DFT results

The reaction Ge2H6(g) → Ge2H5* + H* (dissociative adsorption) at two bonded surface atoms (bare Si and bare Si) on otherwise H-covered Si(110) (1.25 nm² cell) was studied in transition-state theory on HSE06-D3(BJ)//r²SCAN+rVV10 (remark: r2SCAN+rVV10 missed its lab check on barriers), where its log rate (base 10, s⁻¹ per free site) with the gas at 1 Torr as the initial state, at 400 °C equals 3.6, its log rate (base 10, s⁻¹ per free site) with the gas at 1 Torr as the initial state, at 600 °C equals 3.2, its log rate (base 10, s⁻¹ per free site) with the gas at 1 Torr as the initial state, at 800 °C equals 3.0, its log rate (base 10, s⁻¹ per free site) with the gas at 1 Torr as the initial state, at 1000 °C equals 2.9, its log10[k(400 °C)/s⁻¹], starting from the adsorbed state equals 10.0 and its log10[k(600 °C)/s⁻¹], starting from the adsorbed state equals 10.7.
The etch step (*O)3Si(OH) + COF2(g) → (*O)3SiF + COF(OH)(g) (COF2 replacing OH) on amorphous SiO$_2$ with an OH coverage of 4.1 nm⁻² (at a site where one Si atom starts bonded to O at 1.59, O at 1.61, O at 1.64, O at 1.65 Å, 1.45 nm² cell) was studied in transition-state theory on ωB97M-V//r²SCAN+rVV10 with a CCSD(T) cluster correction (remark: r2SCAN+rVV10 missed its lab check on barriers; one patch of a glass that a learned potential made; one site of one small amorphous model; the surface is metastable, as it has a lower form), where its lg(r/s⁻¹) per free surface site at 25 °C, starting from the gas at a pressure of 1 Torr equals -19.7, its lg(r/s⁻¹) per free surface site at 250 °C, starting from the gas at a pressure of 1 Torr equals -11.2, its lg(r/s⁻¹) per free surface site at 600 °C, starting from the gas at a pressure of 1 Torr equals -6.5, its log10 of the kinetic constant in s⁻¹ for the adsorbed molecule passing over the barrier at 25 °C equals -15.3, its log10 of the kinetic constant in s⁻¹ for the adsorbed molecule passing over the barrier at 250 °C equals -4.0 and its log10 of the kinetic constant in s⁻¹ for the adsorbed molecule passing over the barrier at 600 °C equals 2.0.